{"formula": "Ge5SSe3Te", "sg": "I4mm", "xc": "SOGGA", "volume [Å³/atom]": 21.7}
{"formula": "CGe2SiSn4", "sg": "Amm2", "xc": "PET-MAD-S 1.6 (machine-learned potential)", "volume [Å³/atom]": 25.0}